Simulation summary

Within DFT (LDA), a free-standing 2D crystal of Al1 Se4 V1 [P2/m, No. 10] (2 ML) is found to have a largest single-site spin moment (m$_{max}$) of 0.004 μ_B. Al1 Bi1 Ni1 Pd1 [Pmn2$_{1}$, No. 31] was studied in PET-OMat-S (machine-learned potential), where its isotropic shear modulus μ (Hill approximation) equals 29.11 GPa, its Hill-averaged Young's modulus equals 79.81 GPa, its ν$_{H}$ equals 0.371, its isotropic aggregate V$_{P}$ equals 3.857 km/s, its transverse sound velocity v$_{t}$ of the polycrystalline aggregate equals 1.747 km/s and its θ$_{D}$ from the mean sound velocity equals 226.0 K.